U2Ru2Ga [No. 127] by PBEsol → ΔEf -0.20 eV/atom
Ni2IrPtCu2Al2 [No. 115] by r²SCAN → ΔEf -0.41 eV/atom
1T-Sc2CCl2 by PET-OMat-S+D3(BJ) (machine-learned potential) → ΔEf -1.77 eV/atom
CdGa2SnAs4 [No. 121] by PET-OMat-S+D3(BJ) (machine-learned potential) → ΔEf -0.15 eV/atom
CaPt4In2Sn [No. 166] by r²SCAN (remark: doubtful: it relaxed to a cell whose proportions differ from the given one's by over 8%) → ΔEf -0.60 eV/atom
Y2Pt4PbGa [No. 164] by PBEsol → ΔEf -0.88 eV/atom
Ba2Sr2PbGeS8 [No. 6] by PET-OMAD-S+D3(BJ) (machine-learned potential) → ΔEf -1.49 eV/atom
Nb3Mo2Co [No. 65] by MACE-MPA-0 (machine-learned potential) → ΔEf -0.09 eV/atom
Cu2WS5 [No. 12] by optB88-vdW (remark: doubtful: it includes the strain energy of another functional's geometry) → ΔEf -0.36 eV/atom
Y2Fe17 [No. 166] by HSE06 (remark: doubtful: it includes the strain energy of another functional's geometry) → ΔEf 0.15 eV/atom
Zr3NO [No. 148] by PBEsol → ΔEf -1.95 eV/atom
WSbS5 [No. 15] by PBEsol → ΔEf -0.16 eV/atom
FeCoPtNi5 [No. 25] by PBEsol → ΔEf -0.06 eV/atom
UPdSn [No. 191] by PBEsol → ΔEf -0.21 eV/atom
MgWSe4 [No. 13] by r²SCAN → ΔEf -0.54 eV/atom
HgZnSe2 [No. 8], ordered, space group Cm, 54% unlike pairs by PBEsol → ΔEf -0.41 eV/atom